Simulation summary

PET-OMAD-S (machine-learned potential) predicts that As₃LaSb₂ (space group P6̄m2, No. 187) has a mean atomic volume of 25.8 Å³/atom.